DFT results

O vacancy close to the SiO2/Si0.25Ge0.75(001) interface, with unstrained Si0.25Ge0.75, 2-coordinated site (all Si) in amorphous SiO2, 4.4 Å away from interface 2 by HSE06 (remark: one site in one model; shallow levels aren't counted) => thermodynamically stable charge state for all Fermi levels in the Si0.25Ge0.75 gap 0.00 e